We ran DFT-r2SCAN on AgLiI₂ [I4̄2d, No. 122] and found that its heat of formation is -0.85 eV/atom. We ran DFT-r2SCAN on Ba2Rh3PdH [R3m] and found that its heat of formation is -0.33 eV/atom. When Ta₂O₅ [C2/m, No. 12] is calculated with DFT-r2SCAN, the heat of formation is -3.08 eV/atom. In experiments on Ta2O5 (phase not stated), the formation enthalpy is -489 kcal/mol (298 K). We ran DFT-r2SCAN on Fr₂PoO₃ [P1̄, No. 2] and found that its heat of formation is -1.34 eV/atom.